Simulation summary

Within r²SCAN, a (001) slab of Ba$_3$Pt$_2$Zn in Pnma, no. 62 is found to have a work function φ of 2.5 eV.

A neutral Zr-site vacancy (V$_{Zr}$) in ZrTi$_2$O$_6$ in P4$_2$/mnm, no. 136 was studied in r²SCAN, where its vacancy-induced change in total magnetic moment equals 0.00 μ_B.